cubic ZnGa2O4 (111) with a 4H SiC (10-10) overlayer was studied in r2SCAN+rVV10 with HSE06 band edges, where its valence band offset ΔE_v (positive if lower in the substrate) equals 2.69 eV and its conduction band offset ΔE_c (positive if lower in the substrate) equals 1.41 eV.
Within r2SCAN+rVV10 with HSE06 band edges, hexagonal BaAgP (0001) with a high-temperature hexagonal BaAl2O4 (0001) overlayer is found to have a valence band offset ΔE_v (positive if lower in the substrate) of -3.79 eV and a conduction band offset ΔE_c (positive if lower in the substrate) of 1.11 eV.
Within r2SCAN+rVV10 with HSE06 band edges, triclinic CaGe2O5 (010) with a zircon-type TaBO4 (110) overlayer is found to have a valence band offset ΔE_v (positive if lower in the substrate) of 0.0202 eV and a conduction band offset ΔE_c (positive if lower in the substrate) of 0.643 eV.
Within r2SCAN+rVV10 with HSE06 band edges, P42/mnm GeO2(100) on Cmce LaOS(201) is found to have a valence band offset ΔE_v (positive if lower in the substrate) of -2.57 eV and a conduction band offset ΔE_c (positive if lower in the substrate) of -1.34 eV.
cuprite Cu2O (110) with a cubic MgTe2 (110) overlayer was studied in r2SCAN+rVV10 with HSE06 band edges, where its valence band offset ΔE_v (positive if lower in the substrate) equals 0.107 eV and its conduction band offset ΔE_c (positive if lower in the substrate) equals -0.103 eV.
Within r2SCAN+rVV10 with HSE06 band edges, cubic ZrO2 (110) with a trigonal SrSb2O6 (10-12) overlayer is found to have a valence band offset ΔE_v (positive if lower in the substrate) of -0.893 eV and a conduction band offset ΔE_c (positive if lower in the substrate) of -1.03 eV.
Within r2SCAN+rVV10 with HSE06 band edges, rhombohedral IrF3 (01-12) with an orthorhombic SnWO4 (010) overlayer is found to have a valence band offset ΔE_v (positive if lower in the substrate) of -0.343 eV and a conduction band offset ΔE_c (positive if lower in the substrate) of -1.80 eV.
Cmcm CsCuO(010) on P-3m1 BaMg2As2(0001), fit 2 was studied in r2SCAN+rVV10 with HSE06 band edges, where its valence band offset ΔE_v (positive if lower in the substrate) equals -1.25 eV and its conduction band offset ΔE_c (positive if lower in the substrate) equals -0.637 eV.